First-principles data

* As4 S1 Sc6 Se1 [C2, monoclinic]: r2SCAN+rVV10 (remark: doubtful: it includes the strain energy of another functional's geometry) energy of mixing from Sc3As2Se and Sc3As2S in the C2/c structure 0.836 meV/atom